Computed values

SrPtAg [P2_1/c, no. 14]
functional: r²SCAN
EFG tensor eigenvalue Vzz for Sr: -4.78 ×10²¹ V/m²
EFG asymmetry parameter η at the Sr site: 0.57
absolute value of eQV_zz/h at the strontium nucleus: 35.2 MHz
maximum strontium nuclear quadrupole resonance (NQR) frequency: 5.71 MHz
EFG tensor eigenvalue Vzz for Ag: 11.2 ×10²¹ V/m²
EFG asymmetry parameter η at the Ag site: 0.64

YbClF [P4/nmm]
functional: r²SCAN
EFG tensor eigenvalue Vzz for F: 0.84 ×10²¹ V/m²
EFG asymmetry parameter η at the F site: 0.00